DFT results

When Cs2Pt4SeS5 in Cm is calculated with hybrid DFT (HSE06), the mean distance from the Cs site to its 6 nearest neighbours is 3.672 Å.

We ran DFT-PBEsol on CsAsH₄ in C2 and found that its mean distance from the Cs site to its 6 nearest neighbours is 2.962 Å.